Computed values

A Sr substitutional on Ba in BaMgAu (P-6m2) (substituted fraction x = 1/8) was studied in optB88-vdW (remark: doubtful: it includes the strain energy of another functional's geometry), where its substitutional energy equals -0.03 eV.